Simulation summary

According to SevenNet-l3i5 (machine-learned potential), a neutral vacant vanadium site (Va(V)) (site 1 of 2) in TiV5Sb2 (P-4m2) (32-atom simulation cell, with respect to the elemental phases) has a defect formation energy of 1.15 eV.
At the HSE level, a neutral Ga vacancy (4-fold site) in Ca3Ga4Al2 (C2/m) (27-atom cell, from the pure elements) (remark: doubtful: it includes the strain energy of another functional's geometry) shows a defect formation energy of 1.51 eV.
At the HSE level, a neutral vacant Ni site (Va(Ni)) in RhNiAuIn (F-43m) (32-atom simulation cell, with respect to the elemental phases) (remark: doubtful: it includes the strain energy of another functional's geometry) shows a defect formation energy of 0.24 eV.
At the r2SCAN+SOC level, a neutral Pd vacancy in ScPdGa4 (P21/m) (24-atom cell, from the pure elements) (remark: doubtful: it includes the strain energy of another functional's geometry) shows a defect formation energy of 1.63 eV.
According to HSE, the neutral O self-interstitial (O(i)) in Lu2O2Se (P6_3/mmc) (30-atom simulation cell, with respect to the elemental phases) (remark: doubtful: it includes the strain energy of another functional's geometry) has a defect formation energy of 0.03 eV.
At the PET-OMAD-S (machine-learned potential) level, a neutral Sn-on-Ge antisite defect (Sn(Ge)) in Sn3GeSi2 (Cm) (36-atom simulation cell, with respect to the elemental phases) shows a defect formation energy of 0.10 eV.
At the GGA-PBEsol level, a neutral vacant Ge site (Va(Ge)) (next to 4 S, 1 Se and 1 Te) in Ge5S2Se2Te (Cm) (30-atom simulation cell, with respect to the elemental phases) shows a defect formation energy of 0.47 eV.
At the r2SCAN-L level, a neutral Zr-on-Ga antisite defect (Zr(Ga)) in Zr4GaSnN2 (P-6m2) (32-atom simulation cell, with respect to the elemental phases) (remark: doubtful: it includes the strain energy of another functional's geometry) shows a defect formation energy of 1.58 eV.
At the HSE level, a neutral vacant Ga site (Va(Ga)) in Pt2CuGa (P4/mmm) (32-atom simulation cell, with respect to the elemental phases) (remark: doubtful: it includes the strain energy of another functional's geometry) shows a defect formation energy of 2.92 eV.
At the GGA-PBEsol level, a neutral vacant Sb site (Va(Sb)) (site 2 of 6) in In3Ga4AsSb6 (P1) (28-atom simulation cell, with respect to the elemental phases) shows a defect formation energy of 2.07 eV.
At the GGA-PBEsol level, a neutral In-on-Ga antisite defect (In(Ga)) in In3GaN2As2 (Cm) (48-atom simulation cell, with respect to the elemental phases) shows a defect formation energy of 0.63 eV.
At the GGA-PBEsol level, a neutral Ga vacancy in Mn4ZnGaC2 (P-6m2) (32-atom cell, from the pure elements) shows a defect formation energy of 2.04 eV.
At the r²SCAN level, a neutral vacant O site (Va(O)) (4-fold site) in A-type Pm2O3 (30-atom simulation cell, O-rich chemical potentials) shows a defect formation energy of 6.87 eV.
According to r2SCAN+D3(BJ)-ATM, a neutral vacant O site (Va(O)) (site 4 of 10) in Mg2HfTi3O10 (Cm) (48-atom simulation cell, with respect to the elemental phases) (remark: doubtful: it includes the strain energy of another functional's geometry) has a defect formation energy of 6.32 eV.
According to PET-OMAD-S (machine-learned potential), a neutral Zn-on-Au antisite defect (Zn(Au)) (4-fold site) in La2RhAu3Zn4 (P-4m2) (30-atom simulation cell, with respect to the elemental phases) has a defect formation energy of 0.60 eV.
At the MACE-MPA-0 (machine-learned potential) level, a neutral vacant Ga site (Va(Ga)) (site 2 of 3) in La2PdNi3Ga4 (P-4m2) (30-atom simulation cell, with respect to the elemental phases) shows a defect formation energy of 1.97 eV.